First-principles data

Formula & Symmetry & System & Theory & Result \\
\hline
cubic WMnCo$_{2}$ & Fm$\bar{3}$m, no. 225 & - & DFT-r2SCAN & theoretical density 11.69 g/cm³; E$_{coh}$ 5.23 eV per atom; electronic DOS g(E$_{F}$) 0.266 per eV per atom \\
tetragonal Rb$_{2}$SiI$_{6}$ & P4/mnc, no. 128 & - & r2SCAN+rVV10 & theoretical density 4.57 g/cm³; decomposition energy ΔE$_{d}$ (compound minus competing phases) 76 meV per atom; E$_{coh}$ 2.59 eV per atom \\
trigonal KBaAl$_{2}$Si$_{2}$ & P$\bar{3}$m1, no. 164 & - & DFT-r2SCAN & formation energy -0.3 eV per atom \\
orthorhombic TmAgF$_{4}$ & Cmcm, no. 63 & - & DFT-r2SCAN & formation energy -3.4 eV per atom \\
rhombohedral K$_{2}$BaMnRu$_{2}$O$_{9}$ & R$\bar{3}$m, no. 166 & - & r2SCAN+U & total magnetic moment per atom 0.0 μB/atom \\
orthorhombic Cs$_{2}$NaAlP$_{2}$ & Ibam, no. 72 & - & DFT-r2SCAN & theoretical density 3.57 g/cm³; decomposition energy ΔE$_{d}$ (compound minus competing phases) -64 meV per atom; E$_{coh}$ 2.83 eV per atom \\
monoclinic Tl$_{3}$BSe$_{3}$ & P2$_{1}$/m, no. 11 & - & DFT-r2SCAN & theoretical density 7.13 g/cm³; decomposition energy ΔE$_{d}$ (compound minus competing phases) -12 meV per atom; E$_{coh}$ 3.26 eV per atom \\
monoclinic LiMnCrO$_{4}$ & P2/m, no. 10 & - & r2SCAN+U & maximum magnetic moment on an individual atom 2.62 μB; saturation magnetization 0.00 T; energy advantage of parallel spin alignment over the best alternative arrangement -3 meV per magnetic atom \\
rhombohedral TiVN$_{2}$ & R$\bar{3}$m, no. 166 & spin polarization neglected & DFT-r2SCAN & bulk elastic modulus 316 GPa \\
SrMgBi & I4/mmm & no spin & DFT-r2SCAN & average volume per atom 31 Å³ per atom \\
triclinic Ac$_{2}$CoMnO$_{6}$ & P$\bar{1}$, no. 2 & - & r2SCAN+U & average volume per atom 12 Å³ per atom \\
orthorhombic Li$_{2}$Tl$_{2}$GeTe$_{4}$ & Fmm2, no. 42 & - & DFT-HSE06 & calculated band-gap energy 1.0 eV \\
monoclinic VFeB$_{8}$ & P2/m, no. 10 & - & DFT-PBE & formation energy -0.3 eV per atom \\
hexagonal Tm$_{3}$NiGe$_{4}$ & P$\bar{6}$2c, no. 190 & - & DFT-PBE & average volume per atom 20 Å³ per atom \\
CsMnBr3 & P63/mmc & - & DFT-HSE06 & HSE06 band gap reduction on ferromagnetic spin alignment 1.12 eV; E$_{g}$ (HSE06, FM) 3.65 eV \\
trigonal EuMg$_{2}$Sb$_{2}$ & P$\bar{3}$m1, no. 164 & - & r2SCAN+rVV10 & formation energy -0.9 eV per atom \\